Simulation summary

Within binary-encounter-Bethe (BEB) theory on Hartree-Fock orbitals with an ωB97M-V threshold, gaseous CrMe (name: methylchromium) (remark: not checked against measurements; Hartree-Fock's electronic state may differ from DFT's) is found to have a σ_ion (total, electron impact, 8 eV) of 0.146 Å², a σ_ion (total, electron impact, 10 eV) of 0.536 Å², a σ_ion (total, electron impact, 12 eV) of 1.10 Å², a σ_ion (total, electron impact, 15 eV) of 2.04 Å², a σ_ion (total, electron impact, 20 eV) of 3.63 Å² and a σ_ion (total, electron impact, 30 eV) of 5.54 Å².